According to r2SCAN+rVV10, a free-standing (011) film of 8 cation layers cut from polar orthorhombic (Pca21) HfO2 (polar axis c, 1×2 cell, with 1 × (O²⁻ added on the positive face and O²⁻ taken off on the negative face) per 74 Å² cell) (remark: not checked against measurements) has a mean metal–ligand bond distance ⟨d⟩ in metal layer 1 numbered from the positive polar face of 2.069 Å, a mean metal–ligand bond distance ⟨d⟩ in metal layer 2 numbered from the positive polar face of 2.144 Å, a mean metal–ligand bond distance ⟨d⟩ in metal layer 3 numbered from the positive polar face of 2.143 Å, a mean metal–ligand bond distance ⟨d⟩ in metal layer 4 numbered from the positive polar face of 2.136 Å, a mean metal–ligand bond distance ⟨d⟩ in metal layer 5 numbered from the positive polar face of 2.130 Å and a mean metal–ligand bond distance ⟨d⟩ in metal layer 6 numbered from the positive polar face of 2.127 Å.